Simulation summary

crystal & system & method & remark & difference in gas-referenced transition-state energy between the covered and clean surfaces (covered − clean) [eV] \\
\hline
Ir(hfac)(CO)2* → Ir(hfac)(CO)* + CO* step on an iridium(111) surface precovered with 11.2 aluminum atoms per nm² & 1.61 nm² cell, hfac: hexafluoroacetylacetonate & optB88-vdW//rev-vdW-DF2 & the same calculation in rev-vdW-DF2 missed its lab check on clean surfaces' barriers; the surface itself rearranges; the search may have missed a lower arrangement of the layer; it binds differently on the clean surface & -2.55 \\
reaction HI* → H* + I* on Ru(0001) precovered with 1.9 (EtCp) per nm² & 1.59 nm² of surface per periodic cell & optB88-vdW//rev-vdW-DF2 & the same calculation in rev-vdW-DF2 missed its lab check on clean surfaces' barriers; the clean surface's value is doubtful; the clean surface's cell may differ in width & 0.25 \\